First-principles data

rhombohedral CdSnO3 (R32, rhombohedral), neutral V_Sn, 30 atoms per supercell | PBEsol | average nearest-neighbor outward relaxation at the defect site: 0.209 Å | displacement d_max of the most displaced host atom: 0.268 Å
Ca3SiO (Imma), neutral Si vacancy, 30-atom cell | PBEsol | average nearest-neighbor outward relaxation at the defect site: 0.063 Å | displacement d_max of the most displaced host atom: 0.261 Å
cubic Y3ScCu4 (Im-3m, cubic), neutral V_Y, 32 atoms per supercell | PBE | average nearest-neighbor outward relaxation at the defect site: 0.129 Å | displacement d_max of the most displaced host atom: 0.214 Å
trigonal Cs2HfF6 (P-3, trigonal), neutral V_F, 27 atoms per supercell | PBEsol | average nearest-neighbor outward relaxation at the defect site: 0.043 Å | displacement d_max of the most displaced host atom: 0.100 Å
trigonal InBP2 (P3m1, trigonal), neutral In_B, 36 atoms per supercell | r²SCAN | average nearest-neighbor outward relaxation at the defect site: 0.386 Å | displacement d_max of the most displaced host atom: 0.450 Å
orthorhombic HfSn2GeO8 (Imm2, orthorhombic), neutral Hf_Sn (site 1 of 2), 36 atoms per supercell | r²SCAN | average nearest-neighbor outward relaxation at the defect site: -0.001 Å | displacement d_max of the most displaced host atom: 0.016 Å
cubic ordered Hf0.5Zr0.5W2 (F-43m, cubic), neutral W_Zr, 24 atoms per supercell | PBE | average nearest-neighbor outward relaxation at the defect site: -0.017 Å | displacement d_max of the most displaced host atom: 0.021 Å
HfZrGe2S2 (P4mm), neutral S-on-Ge antisite, 24-atom cell | PBE | average nearest-neighbor outward relaxation at the defect site: 0.011 Å | displacement d_max of the most displaced host atom: 0.045 Å
orthorhombic ordered Sn0.5Si0.5O2 (Cmmm, orthorhombic), neutral V_Sn, biaxially strained by +1% in the (001) plane (tetragonal {001}), cell of 24 atoms | PBEsol | average nearest-neighbor outward relaxation at the defect site: 0.120 Å | displacement d_max of the most displaced host atom: 0.364 Å
monoclinic YSc2InN4 (P2/m, monoclinic), neutral V_In, 32 atoms per supercell | PBEsol | average nearest-neighbor outward relaxation at the defect site: 0.114 Å | displacement d_max of the most displaced host atom: 0.135 Å
monoclinic SiO2 (C2, monoclinic), neutral V_O (site 3 of 5), 24 atoms per supercell | PBE | average nearest-neighbor outward relaxation at the defect site: -0.212 Å | displacement d_max of the most displaced host atom: 0.388 Å
Hf2NbCN2 (P3m1), neutral C vacancy, 24-atom cell | r²SCAN | average nearest-neighbor outward relaxation at the defect site: 0.052 Å | displacement d_max of the most displaced host atom: 0.070 Å
trigonal ordered Cd0.5Zn0.5S0.5Se0.5 (P3m1, trigonal), neutral Se_S, 36 atoms per supercell | PBE | average nearest-neighbor outward relaxation at the defect site: 0.089 Å | displacement d_max of the most displaced host atom: 0.093 Å
HfTiSi4 (F222), neutral Si vacancy (next to 3 Hf, 9 Si and 2 Ti), 36-atom cell | PBE | average nearest-neighbor outward relaxation at the defect site: -0.021 Å | displacement d_max of the most displaced host atom: 0.058 Å
orthorhombic Ta3Mn3Sb2 (Pmm2, orthorhombic), neutral Mn_Sb (site 1 of 2), 32 atoms per supercell | PBE | average nearest-neighbor outward relaxation at the defect site: -0.126 Å | displacement d_max of the most displaced host atom: 0.251 Å
rhombohedral InAu2BiSb2 (R3m, rhombohedral), neutral V_Au (8-fold site), 24 atoms per supercell | PBE | average nearest-neighbor outward relaxation at the defect site: -0.177 Å | displacement d_max of the most displaced host atom: 0.487 Å
trigonal Al6PAs5 (P3m1, trigonal), neutral V_Al (site 1 of 6), 36 atoms per supercell | LDA | average nearest-neighbor outward relaxation at the defect site: -0.276 Å | displacement d_max of the most displaced host atom: 0.296 Å
rutile IrO2, neutral V_Ir, 24-atom simulation cell, +0.75% equibiaxial strain parallel to (001) | PBEsol | average nearest-neighbor outward relaxation at the defect site: 0.101 Å | displacement d_max of the most displaced host atom: 0.136 Å
triclinic Li2CuMoWO8 (P1, triclinic), neutral V_Li (site 2 of 2), 26 atoms per supercell | r²SCAN | average nearest-neighbor outward relaxation at the defect site: 0.064 Å | displacement d_max of the most displaced host atom: 0.346 Å
monoclinic Ti3TaAl8 (Cm, monoclinic), neutral V_Al (site 1 of 5), 24 atoms per supercell | PBEsol | average nearest-neighbor outward relaxation at the defect site: -0.024 Å | displacement d_max of the most displaced host atom: 0.093 Å
tetragonal YSc2N3 (P4/mmm, tetragonal), neutral Y_Sc (site 3 of 3), 48 atoms per supercell | LDA | average nearest-neighbor outward relaxation at the defect site: 0.063 Å | displacement d_max of the most displaced host atom: 0.086 Å
rhombohedral ordered Zr0.5Ti0.5C (R-3m, rhombohedral), neutral Ti_Zr, 28 atoms per supercell | PBEsol | average nearest-neighbor outward relaxation at the defect site: -0.060 Å | displacement d_max of the most displaced host atom: 0.061 Å
cubic PtZn2 (Fm-3m, cubic), neutral V_Zn, 24 atoms per supercell | r²SCAN | average nearest-neighbor outward relaxation at the defect site: -0.017 Å | displacement d_max of the most displaced host atom: 0.023 Å
cubic WAl12 (Im-3, cubic), neutral W_Al, 26 atoms per supercell | PBE | average nearest-neighbor outward relaxation at the defect site: -0.033 Å | displacement d_max of the most displaced host atom: 0.119 Å
tetragonal ordered Si0.5Ge0.5 (I-4m2, tetragonal), neutral V_Ge (next to 2 Ge and 2 Si), 30-atom simulation cell, -0.8% equibiaxial strain parallel to (001) | PBEsol | average nearest-neighbor outward relaxation at the defect site: -0.450 Å | displacement d_max of the most displaced host atom: 0.516 Å
CdFeO2 (R-3m), neutral Cd-on-Fe antisite, 28-atom cell | PBE | average nearest-neighbor outward relaxation at the defect site: 0.179 Å | displacement d_max of the most displaced host atom: 0.338 Å
rhombohedral Y3Pd4 (R-3, rhombohedral), neutral V_Pd (site 1 of 3), 28 atoms per supercell | r²SCAN | average nearest-neighbor outward relaxation at the defect site: -0.026 Å | displacement d_max of the most displaced host atom: 0.062 Å
cubic Nb4Co4Sn3Pb (P-43m, cubic), neutral V_Nb (site 1 of 2), 24 atoms per supercell | PBEsol | average nearest-neighbor outward relaxation at the defect site: 0.024 Å | displacement d_max of the most displaced host atom: 0.028 Å
tetragonal ordered Cd0.5Zn0.5O (P-4m2, tetragonal), neutral Zn_Cd, -2.4% biaxial strain in the (001) plane of the ordered structure, 32-atom supercell | PBEsol | average nearest-neighbor outward relaxation at the defect site: -0.184 Å | displacement d_max of the most displaced host atom: 0.184 Å
2H-MoSe2, neutral V_Mo, 24-atom simulation cell, +3.6% equibiaxial strain parallel to (0001) | rev-vdW-DF2 | average nearest-neighbor outward relaxation at the defect site: -0.001 Å | displacement d_max of the most displaced host atom: 0.028 Å
tetragonal IrRh4Al5 (P4/m, tetragonal), neutral V_Al (next to 8 Rh), 30 atoms per supercell | PBEsol | average nearest-neighbor outward relaxation at the defect site: -0.002 Å | displacement d_max of the most displaced host atom: 0.063 Å
Co2ZrSi2 (I4/mmm), neutral Si-on-Zr antisite, 25-atom cell | PBEsol | average nearest-neighbor outward relaxation at the defect site: 0.001 Å | displacement d_max of the most displaced host atom: 0.061 Å